Within DFT-PBEsol, Cl diffusion along the Σ7 (321)[-111] symmetric tilt grain boundary in fcc Rh (remark: the same calculation in r2SCAN missed its lab check) is found to have a Q along [1̄11] (formation + migration) of 1.90 eV, a Q along [14̄5] (formation + migration) of 2.00 eV, an activation energy difference relative to bulk diffusion, along the easiest direction of -1.28 eV and an activation energy of the triple product sδD_gb minus that of bulk diffusion (easiest direction) of -2.89 eV.
rock salt Zn0.67Mg0.33O with Li on 4.17% of the cation sites and compensating vacancies on 2.08% of the O sites (stress-free, one quasi-random Zn30Mg16Li2O47 cell) was studied in r2SCAN+rVV10 (remark: not checked against measurements), where its a-axis lattice constant equals 4.230 Å.
Within BEEF-vdW on rescaled rev-vdW-DF2 geometries, outward diffusion of B at the Si/Ti-terminated C54-TiSi2(131) surface (axes a < b < c, 1.4 B atoms/nm², from its most stable site up to 2.15 Å deep to that on the surface) (remark: not checked against measurements; the saddle leads to a state with a displaced host atom) is found to have a ZPE-uncorrected overall barrier of 0.78 eV.
Within HSE06 on r2SCAN geometries, an In atom (bonded to 6 O; 3.95 Å from the defect) at an O vacancy (charge 0; the missing O was bonded to 3 In; nearest metals In at 1.6 Å, In at 1.9 Å, In at 2.1 Å, In at 3.6 Å and In at 3.6 Å) in amorphous In-Zn oxide (In:Zn = 5:1) (remark: such values missed their lab check, which had only other elements; a learned potential made the glass) is found to have a ¹¹⁵In quadrupolar coupling constant C_Q of -84 MHz.